First-principles data

Within DFT-PBE, the (11-20) surface of Al3NPAs in P3m1 (5.5 Å film) is found to have an electron affinity of 4.64 eV.
A 2D sheet of ordered Hf0.5Zr0.5S1.25Se0.75 in Cm (2 layers) was studied in DFT (LDA), where its electron affinity equals 5.65 eV.
TiLaKO4(100) surface in P4/nmm (9.5 Å film) was studied in DFT-HSE06, where its electron affinity equals 1.33 eV.
Within DFT-HSE06, a (110)-oriented film of CaTe (about 9 Å thick) is found to have an electron affinity of 2.43 eV.
The (111) surface of Mg2Si in Fm-3m (7.3 Å film) was studied in RPBE, where its electron affinity equals 2.54 eV.
Within DFT-HSE06, ordered Mg0.6Zn0.4O(001) surface in Immm (15.1 Å film) is found to have an electron affinity of 3.77 eV.
Within DFT-PBEsol, the (010) surface of Zn2SiO4 in Pbam (14.1 Å film) is found to have an electron affinity of 3.74 eV.
Within DFT (LDA), N-phase NbNaO3(11-20) surface (5.5 Å film) is found to have an electron affinity of 2.69 eV.
A 2D sheet of GeBiSbSe4 in R3m (1 layer) was studied in rev-vdW-DF2 (remark: doubtful), where its electron affinity equals 5.85 eV.
Within DFT-PBEsol, Li2HCl(11-20) surface in R-3m (5.0 Å film) is found to have an electron affinity of 1.76 eV.
Experiment gives SnO (P4/nmm) an electron affinity of 3.8 eV (printed film about 4 nm thick, UPS). Within DFT (LDA), a 2D sheet of tetragonal SnO (2 layers) is found to have an electron affinity of 3.76 eV.
Within DFT-r2SCAN, the (010) surface of Cd2Hg3ZnTe6 in Cm (6.7 Å film) is found to have an electron affinity of 3.58 eV.
Ga2Se3(0001) surface in P6_122 (12.8 Å film) was studied in HSE06@PBE, where its electron affinity equals 4.37 eV.
A 2D sheet of ordered WS1.5Se0.5 in Pm (1 layer) was studied in r2SCAN+rVV10, where its electron affinity equals 3.85 eV.
ordered Rb0.5K0.5Cl(110) surface in P4/mmm (19.7 Å film) was studied in DFT-PBE, where its electron affinity equals 1.29 eV.
Within DFT-PBEsol, Al2B3N5(100) surface in C2 (9.4 Å film) is found to have an electron affinity of 2.18 eV.
The (100) surface of SnSi2C3 in Imm2 (9.7 Å film) was studied in rSCAN, where its electron affinity equals 4.85 eV.
The (11-20) surface of GaAlO3 in R3m (7.7 Å film) was studied in DFT-PBEsol, where its electron affinity equals 4.65 eV.
AlSc5N6(10-10) surface in P31m (5.4 Å film) was studied in DFT-HSE06, where its electron affinity equals 1.78 eV.
The (100) surface of orthorhombic MgGeN2 in Pna21 (11.1 Å film) was studied in DFT (LDA), where its electron affinity equals 3.70 eV.
Within DFT-PBEsol, a 2D sheet of ZrSe2 is found to have an electron affinity of 5.26 eV.
Within PBE+D3(BJ), a 2D sheet of ordered In0.5Ga0.5Se in Pm (1 layer) is found to have an electron affinity of 4.18 eV.
A (11-20)-oriented film of Cs2O (about 8 Å thick) was studied in DFT-r2SCAN, where its electron affinity equals 1.06 eV.
In experiments on SiO2 (amorphous), the electron affinity is 0.9 eV (300 K, approximate). The (110) surface of orthorhombic tridymite (SiO2) in C2221 (13.2 Å film) was studied in DFT-PBE, where its electron affinity equals 4.94 eV.